DFT results

Q: What does PBEsol on r²SCAN geometries give for substitutional antimony on an ruthenium site in a-Ru₅₀Zr₅₀ (arithmetic mean over sites) (remark: not checked against measurements; a learned potential made the glass; sites were chosen for an easy hop of the host's atom)?
A: The barrier to hop into a neighbouring Ru vacancy is 0.93 eV.

Q: What does PBEsol on r²SCAN geometries give for substitutional platinum on an ruthenium site in a-Ru₃₇Ta₃₇N₂₆ (arithmetic mean over sites) (remark: not checked against measurements; a learned potential made the glass; only 2 sites gave a value; sites were chosen for an easy hop of the host's atom)?
A: The barrier to hop into a neighbouring Ru vacancy is 1.09 eV.